First-principles data

At the transition-state theory on r2SCAN+rVV10 level, the reaction GeH4(g) → GeH3* + H* (dissociative adsorption) at the two atoms of one dimer (bare Ge and bare Ge) on clean Si0.75Ge0.25(001)-2×1, strained to the lattice of Si (−1.0%) (2.36 nm² cell) (remark: this method missed its lab check on barriers; one random arrangement of the alloy) shows a log10(rate/s⁻¹) per free site from the gas at 1 Torr, 400 °C of 1.1, a log10(rate/s⁻¹) per free site from the gas at 1 Torr, 600 °C of 1.7, a log10(rate/s⁻¹) per free site from the gas at 1 Torr, 800 °C of 2.0, a log10(rate/s⁻¹) per free site from the gas at 1 Torr, 1000 °C of 2.3, a log10(k/s⁻¹) from the adsorbed state at 400 °C of 7.8 and a log10(k/s⁻¹) from the adsorbed state at 600 °C of 8.9.
According to r2SCAN+rVV10 on rescaled PBEsol geometries, adsorbed atomic C on the (0001) surface of Ru (P63/mmc) (unreconstructed, with the B step (close-packed, with a triangular microfacet), on the vicinal (01-19) surface with terraces 10.5 Å wide on average, between A and B steps in turn, one C per 8.1 Å of step, with C at the step, in an hcp hollow, bonded to 1 Ru of the step's edge and 2 Ru of the terrace) (remark: not checked against measurements) has a relative energy ΔE with respect to the most favorable terrace site of 0.28 eV.
According to HSE06 (relaxed in HSE06), the fluorine-on-oxygen substitutional defect in InGaZnO₄ (amorphous, low density, 4.75 g/cm³) (site: O, original bonds: O–Ga 1.86 Å, O–Ga 1.89 Å, O–In 2.23 Å) (remark: a learned potential made the glass; not checked against measurements; one site in one model) has an energy of the oxygen vacancy filling reaction with half a molecule of F₂ (defect charge 0 unfilled and +1 filled, Fermi level at the conduction band minimum, negative if favoured) of -4.43 eV and an energy of the oxygen vacancy filling reaction with half a molecule of F₂ (defect charge +2 unfilled and +1 filled, Fermi level at the conduction band minimum, negative if favoured) of -4.98 eV.
At the B2GP-PLYP-D3(BJ)//ωB97X-D3(BJ) level, the reaction CHF=CH(g) + e⁻ → C₂HF⁺(g) + H⁻(g) + e⁻ (parent molecule: 2-fluorovinyl radical) (remark: not checked against measurements) shows a thermochemical threshold at 0 K of 12.57 eV.
According to DFT-HSE06, sulfur adatom on free-standing single-layer 1T-ZrS₂ (remark: not checked against measurements) has a formation enthalpy of the neutral defect relative to α-S of 0.68 eV, an energy of formation when neutral, zirconium-rich environment of 3.33 eV and an energy of formation when neutral, sulfur-rich environment of 0.68 eV.
At the DFT-HSE06 level, a missing aluminum atom in AlN (charge -1, spin 1, about Cs symmetry, nucleus: Al with 4 N at 1.87 to 1.93 Å, 1.87 Å from the atom with the most spin, mean of 2 alike) (remark: the isotropic part lacks core polarization) shows a ²⁷Al principal hyperfine constant Aii (smallest in magnitude) of -12.8 MHz, an intermediate-magnitude principal component of A(²⁷Al) of -14.2 MHz and an aluminum-27 A-tensor principal value with the largest magnitude of -14.4 MHz.
According to harmonic transition-state theory on RPBE//rev-vdW-DF2, the dissociation of adsorbed CH₂NCH into adsorbed CH₂N and CH on the Si-terminated (112) surface of tetragonal MoSi₂ (remark: the surface itself rearranges) has a 200 °C forward rate constant, log10(k/s⁻¹) of -2.2, a 300 °C forward rate constant, log10(k/s⁻¹) of 0.5, a 400 °C forward rate constant, log10(k/s⁻¹) of 2.4 and a log10 of the reverse rate coefficient in s⁻¹ per surface site at 300 °C, for unit coverages of the reacting species of -3.8.
According to scalar-relativistic CCSD(T), an isolated neutral B–S atom pair (head-on approach along the lowest potential curve found, at the stated c.m. energy) (remark: not checked against measurements) has a closest-approach distance at 1000 eV of 0.2833 angstrom and a closest-approach distance at 3000 eV of 0.1562 angstrom.
According to r2SCAN-D4/SMD//B3LYP-D4 with 12 explicit outer waters, the reaction of [Cu(H₂O)₆]²⁺ with CH₃O₃S⁻ in water to give [Cu(CH₃O₃S)(H₂O)₅]⁺ and H₂O (ligand, in any protonation state: methanesulfonate) (remark: the same calculation in ωB97M-V/SMD missed its lab check; the method's mean absolute error on like measurements is 1.9 log units) has a lg K for complex formation at 25 °C of 2.9.
According to ωB97M-V without VV10//ωB97X-D3(BJ), gaseous SiI(OMe) (name: iodo(methoxo)silicon) (remark: not checked against measurements) has an α_iso (static, electronic) of 12.5 Å³.
According to r2SCAN+rVV10, Sn-doped monoclinic Hf₀.₅Zr₀.₅O₂ (P21/c) with 12.5% of cation sites substituted (zero stress, one Hf₁₄Zr₁₄Sn₄O₆₄ special quasirandom structure (SQS)) has an ECN of O of 3.4 and an average bond distance of O to its bonded neighbors of 2.132 angstrom.
At the B2GP-PLYP-D3(BJ)//ωB97X-D3(BJ) level, the gas-phase dissociative electron attachment e⁻ + SiH3CH2SiH2Me → SiH3CH2SiH2 + CH3⁻ (parent molecule: 1,3-disilabutane) (remark: not checked against measurements) shows a thermochemical threshold at 0 K of 3.75 eV.